amorphous HfO2 with 6.7 OH/nm², reaction O-H* + Hf(MeCp)2Me(OMe) → O-Hf(MeCp)2Me* + MeOH (Hf(MeCp)2Me(OMe) = methoxo(methyl)bis(methylcyclopentadienyl)hafnium) at a full inhibitor layer of butylphosphonic acid (bound by BuPO3H2 + OH* → PC4H10O3* + H2O; 3.3 per nm²), less one molecule per cell,, simulation cell cross-section 1.19 nm²
functional: r2SCAN+rVV10
remark: not checked against measurements; a product has no bond to the surface, and might desorb; one patch of a glass that a learned potential made
reaction energy (from the separated reactants to the adsorbed products): -0.40 eV
reaction energy (from the separated reactants to the separated products): 0.21 eV